Simulation summary

Calculations on the Mn_Si substitutional defect at the (011) twin boundary of MnP-type NiSi (1.51 solute atoms per nm²) with DFT-LDA (remark: the solute's site lies off the boundary plane) yield a magnetic moment at the Mn solute site of 3.57 μB.

Calculations on the Σ7(321)[-111] symmetric tilt GB of CsCl-type RuAl with Mn replacing Ru (1.0 solute atoms per nm²) with DFT-LDA yield a magnetic moment at the Mn solute site of 2.68 μB.